When cobalt gold nickel silicide (CoAu2Ni3Si6) (No. 99) is calculated with MACE-MPA-0 (machine-learned potential) (remark: doubtful: it relaxed to a cell whose proportions differ from the given one's by over 8%), the formation energy is -0.2 eV per atom.